First-principles data

When ordered FeSn₀.₅Ge₀.₅ (Fm3̄m, #225) is calculated with HSE06 hybrid DFT, the theoretical energy gap is 0.00 eV.
When CrB-type YGe (Cmcm) (+1.6% biaxial strain in the (001) plane) is calculated with rSCAN, the DOS within ~0.2 eV of EF is 0.447 states/eV per atom, the average band velocity magnitude at EF is 5.039 10⁵ m/s, the strain energy Es is 6.402 meV per atom and the average of the two in-plane principal stresses (tension taken as positive) is 2.763 GPa.